DFT results

tetragonal ReGaGe (#129) / r²SCAN / shear modulus G 152.4 GPa / Young's modulus E 366 GPa
hexagonal CaCuGe (#194) / r²SCAN / shear modulus G 31 GPa / Young's modulus E 79 GPa
hexagonal ScTa3N4 (#194) / GGA-PBE / shear modulus G 216.5 GPa / Young's modulus E 525 GPa
orthorhombic LaNiB4 (#65) / r²SCAN / shear modulus G 104.2 GPa / Young's modulus E 258 GPa